r²SCAN gives a nearest-neighbor Nᵢ–V_Si pair in tetragonal Pt₂Si [No. 139] (in a hole beside the vacant site) (remark: not checked against measurements) a formation energy relative to that of off-center N on Si's site of -0.55 eV, a ΔE_f relative to the most stable N site (Pt-rich limit set by E_f = 0 for a native defect) of 0.00 eV, a ΔE_f relative to the most stable N site (Si-rich limit set by E_f = 0 for a native defect) of 4.46 eV and an E_f − E_f,min for N sites at mid-range chemical potentials of 2.17 eV.